Calculated properties

Q: What does TM give for Y₃NbRu₄ (P4/mmm, tetragonal)?
A: The volume is 18.3 Å³/atom.

Q: What does DFT (r2SCAN) give for CaCu₂Te₂ (P3̄m1, trigonal)?
A: The electron band mass is 0.42 m_e.